DFT results

formula	symmetry	case	functional	remark	result
the gas-phase dissociation GaMe2(SMe) → GaMe2 + SMe	-	-	B2GP-PLYP-D3(BJ)//ωB97X-D3(BJ)	not checked against measurements	bond dissociation energy at 0 K 3.59 eV
threefold-coordinated C atom (Si_3≡C•) near the interface of SiO$_2$ on polar 4H-SiC faces	-	0.8 Å into the 4H-SiC from interface 2, the C face, (000-1), of 4H-SiC against SiO2, total charge 0, reaction: C• + HF → C-F + H	r²SCAN	one path at one site in one model; not checked against measurements	initial-state energy on the reaction path, measured from the bare neutral dangling bond and isolated HF -0.30 eV; ΔE$_{TS}$ vs. DB⁰ + HF(g) 2.88 eV; relative energy of the final state (zero: separated neutral dangling bond and HF gas molecule) 2.28 eV; ΔE of reaction, isolated reactants to isolated products 2.35 eV
gaseous Bi(SH)	-	name: (sulfanyl)bismuth	ωB97M-V without VV10//ωB97X-D3(BJ)	-	dipole moment 1.90 D
AlCl3 adsorbate on a hydroxylated monoclinic HfO2(-111) surface with terminal and bridging OH coverages of 2.3 and 2.3 per nm², respectively	-	adsorbed without dissociation, 0.76/nm²	r2SCAN+rVV10	-	shortest adsorbate–surface Cl–Hf distance 2.62 Å; shortest adsorbate–surface Al–O distance 1.81 Å; largest change in Al-Cl bond length on adsorption 0.184 Å
dissociative electron capture by gaseous CuBr$_2$ to give CuBr⁻ and atomic bromine	-	-	B2GP-PLYP-D3(BJ)//ωB97X-D3(BJ)	not checked against measurements; the double hybrid and the other functionals disagree	thermodynamic threshold energy at 0 K -0.05 eV
CaF$_2$	Fm$\bar{3}$m	Ti substitutional on Ca, chemical potentials referenced to the elemental phases	rev-vdW-DF2 with HSE06 band edges	not checked against measurements	formation energy with the Fermi level at midgap 2.42 eV; most stable charge state with the Fermi level at midgap 1 e
amorphous SiO2 with 4.1 OH per nm²	-	H2 adsorbed on a full inhibitor layer of pivalic acid (bound by tBuCOOH + OH* → C5H9O2* + H2O; 2.8 per nm²), 1.45 nm² cell	transition-state theory on ωB97M-V//r2SCAN+rVV10	r2SCAN+rVV10 missed its lab check on layers' densities and losses; one patch of a glass that a learned potential made; the slab has a lower form	Arrhenius desorption activation energy of the intact molecule at 250 °C 0.04 eV; log10 of the molecular desorption rate constant in s⁻¹ at 150 °C 12.2; log10 of the molecular desorption rate constant in s⁻¹ at 250 °C 12.3; log10 of the molecular desorption rate constant in s⁻¹ at 350 °C 12.4; log10 of the molecular desorption rate constant in s⁻¹ at 450 °C 12.4
free-standing (01-11) film of 6 cation layers cut from hexagonal (P-3m1) La2O3	-	indexed on a 3.9 × 3.9 × 6.1 Å cell, 2×1 cell, with 1 × (O replaced by 2 F) on each face per 55 Å² cell	r2SCAN+rVV10	not checked against measurements	in-plane surface stress τ in the direction of the 7.86 Å cell vector (positive in tension) 1.04 N/m; surface stress perpendicular to the 7.86 Å cell edge (tensile positive) 0.72 N/m; absolute off-diagonal component of the surface stress tensor, with one axis along the 7.86 Å cell edge 0.22 N/m
gas-phase dissociative electron attachment e⁻ + Ga(iPr)3 → Ga(iPr)2 + iPr⁻	-	-	B2GP-PLYP-D3(BJ)//ωB97X-D3(BJ)	not checked against measurements	thermodynamic threshold energy at 0 K 3.10 eV
oxygen vacancy with incorporated sulfur near the interface of amorphous SiO$_2$ on amorphous InGaZnO$_4$, model 2	-	in the amorphous InGaZnO$_4$, 0.5 Å away from interface 2	r²SCAN	one site in one model; the defect moves or rebonds away from this site; a lower structure may be missing; not checked against measurements	passivation reaction energy (negative if exothermic) exchanging atoms with orthorhombic S8 (Fermi level at mid-gap of amorphous InGaZnO4) 1.36 eV; ΔE$_{rxn}$ for passivation from H$_2$S releasing H$_2$ (exothermic negative), at mid-gap E$_F$ of amorphous InGaZnO$_4$ 1.64 eV
the aqueous cleavage of the Ge-Si bond of GeH3-SiH3 (a cluster model of SiGe) by OH⁻	-	3 further explicit waters, etchant at 1 mol/L, direct path with no adduct	ωB97M-V/SMD//B3LYP-D4	this method missed its lab check; ωB97M-V's barriers for Ge and SiGe are far above those from measured etch rates	ΔG‡ component at 25 °C from the electronic energy in vacuum 11.4 kJ/mol; solvation contribution to the Gibbs free energy of activation (implicit solvent, 25 °C) 46.2 kJ/mol; contribution of the zero-point energy change to the free energy of activation at 25 °C 8.6 kJ/mol; thermal contribution to the activation enthalpy (excluding zero-point energy) at 25 °C 0.7 kJ/mol; entropic contribution (−TΔS‡) to the Gibbs free energy of activation at 25 °C 46.0 kJ/mol
clean (0001) facet of Ru	-	reaction HfCp(NMe2)3 → C11H22HfN3* + H* (by C-H scission; HfCp(NMe2)3 = (cyclopentadienyl)tris(dimethylamido)hafnium) at a full inhibitor layer of pivalic acid (bound by tBuCOOH → C5H9O2* + ½ H2; 3.8 per nm²), lateral cell area 1.57 nm², under 10 Pa of gas	transition-state theory on optB88-vdW//r2SCAN+rVV10	not checked against measurements; with estimated vibrations	Arrhenius activation energy at 250 °C, relative to the adsorbed state 1.96 eV; log k (base 10, k in s⁻¹) for the surface reaction from the adsorbed state at 250 °C -10.5; log10 of the reactive sticking coefficient at 250 °C -22.7
isolated Fe⁰–As⁰ atom pair	-	positive sign corresponds to δ+ on As, lowest electronic state obtained	scalar-relativistic r2SCAN	-	electric dipole moment at an internuclear distance of 0.25 Å -1.74 D; electric dipole moment at an internuclear distance of 0.3 Å -0.55 D; electric dipole moment at an internuclear distance of 0.35 Å 0.54 D; electric dipole moment at an internuclear distance of 0.4 Å 1.06 D; electric dipole moment at an internuclear distance of 0.45 Å 1.31 D; electric dipole moment at an internuclear distance of 0.5 Å 1.44 D
AlN	-	Pt substitutional on Al, defect conc. 1E20/cm³, zero charge, 3 unpaired e⁻, temp. 300 K, relaxation-time approx.	PBEsol (partly with r2SCAN force constants) + T-matrix and Boltzmann transport	the same calculation in r2SCAN missed its lab check; leaves out scattering by the defect's spin or reorientation	50% accumulation frequency of the lattice thermal conductivity 6.4 THz; phonon mean-free-path threshold below which 50% of heat conduction occurs 69 nm
Al$_2$Ca	Fd$\bar{3}$m	Ca randomly substituted for Al, 5.9 defects per 100 lattice sites, i.e. 9% of the Al sublattice	r2SCAN on PBEsol geometries	-	approximate Ca share of the projected DOS at the Fermi level 54 %; approximate Al share of the projected DOS at the Fermi level 46 %
hydrogen abstraction from CH$_3$OH* by acac*, yielding CH$_3$O* and Hacac*, on Ir(111)	-	Hacac: acetylacetone (enol), acac: acetylacetonate	RPBE//rev-vdW-DF2	not checked against measurements	energy change of the surface reaction, each species adsorbed on its own 0.51 eV
wz-AlN:Ca,Zr with 8.33% Ca and 8.33% Zr as percentages of all cation sites	-	(0001) film, biaxial strain ε = -3%, one Al$_{40}$Ca$_4$Zr$_4$N$_{48}$ quasirandom cell, no domain walls	PBEsol	not checked against measurements	elastic stiffness constant C$_{11}$ 338 GPa; elastic stiffness constant C$_{12}$ 162 GPa; elastic stiffness constant C$_{13}$ 122 GPa; elastic stiffness constant C$_{33}$ 336 GPa; elastic stiffness constant C$_{44}$ 74 GPa
the reaction COH* → CO* + H* on Mo(111)	-	-	harmonic transition-state theory on r2SCAN+rVV10//rev-vdW-DF2	the same calculation in rev-vdW-DF2 missed its lab check on barriers	200 °C forward rate constant, log10(k/s⁻¹) 10.5; 300 °C forward rate constant, log10(k/s⁻¹) 11.0; 400 °C forward rate constant, log10(k/s⁻¹) 11.3; log10 of the backward rate constant in site⁻¹ s⁻¹ at 300 °C and unit coverages 0.6
cyclo[C(CH$_2$CH$_3$)(SiI$_2$)CHCHCHCH]* → EtCp* + SiI$_2$* on Ni/Si-terminated NiSi(111)	-	-	rev-vdW-DF2	not checked against measurements; the surface itself rearranges; a bond is so stretched that an adsorbate may be little more than its pieces	energy change of the surface reaction, each species adsorbed on its own -0.64 eV
a shorted capacitor of polar (Pca21) Hf0.5Zr0.5O2 (111) between N-ended WN(0001) electrodes	-	6 cation planes thick, ordered alloy, NiAs-type WN strained to fit the film, abrupt single-domain model, polarization counted from cubic fluorite	RPBE on r2SCAN+rVV10 geometries	not checked against measurements; an electrode reconstructed	through-thickness electric field in the film (positive along P, negative against it) 3.8 MV/cm
SiO$_2$/Si$_{0.75}$Ge$_{0.25}$(001) strained to Si	-	Si atom (bonded to 1 O at 1.66 Å, 1 Ge at 2.32 Å and 2 Si at 2.33 to 2.60 Å; 1.4 Å from the defect's centre; 0.9 Å into the Si0.75Ge0.25 from the interface) at an O vacancy (charge 0; 0.3 Å into the Si0.75Ge0.25 from the interface) in a stack	r2SCAN ΔSCF on HSE06 geometries	atoms' shifts narrowly missed their lab check; one small model of the interface; the alloy is an ordered stand-in; the frozen core made Si's shifts 12% too large in test molecules	Si 2p binding energy minus its average over interior sites of the Si$_{0.75}$Ge$_{0.25}$ without the defect 0.91 eV
a-InGaZnO$_4$	-	In atom (bonded to 5 O; 2.63 Å from the defect) at an O vacancy holding two H (charge +2; as one H on metal and a hydroxyl; the missing O was bonded to 3 In and 1 Zn; nearest metals In at 1.8 Å, Zn at 2.0 Å, In at 2.4 Å, In at 2.6 Å and Ga at 3.5 Å)	LAK on r2SCAN geometries	such values missed their lab check, which had only other elements; a learned potential made the glass; includes a lasting rearrangement of the glass	¹¹⁵In quadrupolar coupling constant C_Q 246 MHz
alpha-GeTe	R3m	Cl at an interstitial site	HSE06	the guest may have taken a host atom's site	nearest-neighbour Cl–Ge distance, charge state -1 2.30 Å
SiCl$_2$ adsorption on Si-terminated MnP-type RhSi(011), axes ordered b < a < c	-	-	rev-vdW-DF2	-	ΔE$_{ZPE}$,ads 0.05 eV; total net Bader charge summed over the adsorbate atoms 0.30 e; work function shift on adsorption at 1 adsorbate per 1.58 nm² 0.15 eV; highest harmonic vibrational frequency of the adsorbate 511 cm-1
a 3-layer stack of GaS in AbbA BccB AbbA stacking	-	sites lettered from the bottom, anions in capitals	r2SCAN+rVV10	not checked against measurements	computed band gap 2.19 eV
amorphous Ga-Zn oxide (Ga:Zn = 1:1)	-	H atom (neighbours Ga at 1.70 Å (which has 3 O), Zn at 1.70 Å (3 O); nearest O at 2.61 and 2.76 Å) at an O vacancy holding one H (charge 0; as H on metal; the missing O was bonded to 2 Ga and 2 Zn; nearest metals Zn at 1.9 Å, Ga at 2.1 Å, Ga at 2.1 Å, Zn at 2.3 Å and Zn at 3.2 Å)	HSE06 on r2SCAN geometries	a learned potential made the glass; this form is never the stable one in HSE06	s-like net spin within the atom's PAW radius 0.006 electrons
Hf(NEt2)4 adsorbed on bare β-Mo2N(001)	-	molecular adsorption, coverage 0.69 nm⁻²	vdW-DF2	the same calculation in r2SCAN+rVV10 missed its lab check; the surface is metastable, as it has a lower form	electronic adsorption energy ΔE$_{ads}$, exothermic negative -1.21 eV
amorphous ternary oxide containing gallium and zinc in a mole ratio of 5 to 1	-	Ga atom (bonded to 5 O; 3.42 Å from the defect) at an O vacancy holding one H (charge -1; as H on metal; the missing O was bonded to 3 Ga; nearest metals Ga at 1.5 Å, Ga at 1.7 Å, Ga at 2.1 Å, Ga at 3.2 Å and Ga at 3.4 Å)	HSE06 on r2SCAN geometries	such values missed their lab check; a learned potential made the glass; metals trap two of the electrons, and in HSE06 such forms are almost never as stable as charge +1	C_Q(⁷¹Ga) 12.3 MHz
a-AlF$_3$	-	reaction Al* + 3 F* + Hacac(g) → Al vacancy + AlF2(acac)(g) + HF(g) at a top Al atom (originally bonded to 5 F), 1.39 nm² surface cell	r2SCAN+rVV10	this method missed its lab check on which materials etch; one site of one small amorphous model	overall ΔE per removed atom 3.20 eV
interstitial Cl in the subsurface of Si-terminated NiSi$_2$(111)	-	2.0 Cl/nm², most stable site at depth ≤ 2.58 Å	rev-vdW-DF2	this method missed its lab check on pure metals; a host atom moved far off its site; metastable, as a structure with a displaced host atom lies over 1 eV lower	reaction energy for HCl(g) → Cl(absorbed) + ½ H$_2$(g) (negative if exothermic) 4.39 eV; energy referenced to chlorine adsorbed on the surface 5.68 eV
bcc W(110)/C40 TaSi$_2$(0001) interface	-	stacking from bottom to top, 11:4 coincidence cell, strain ≤ 1.9%, close-packed rows rotated by 11° from one crystal to the next	PBEsol + Landauer transport	the same calculation in r2SCAN missed its lab check on sharp joins of pure metals; an idealized interface	areal resistance 2.83 fΩ m²; average probability that an electron coming from the lower W is reflected 76.3 %; mean electron reflection probability for incidence from the upper TaSi$_2$ 41.0 %; Landauer–Büttiker conductance per unit area 0.2074 ×10¹⁵ S/m²
magnesium and tantalum co-doped HfO$_2$, monoclinic P21/c polymorph, 6.25% and 12.5% of cation sites respectively	-	0 GPa, Hf$_{26}$Ta$_4$Mg$_2$O$_{64}$ quasirandom supercell, single configuration	HSE06	-	average clamped static dielectric constant 17.9; lowest principal static κ at fixed strain 15.0; intermediate principal component of the static permittivity tensor (clamped) 18.4; highest principal component of the static clamped-strain permittivity 20.2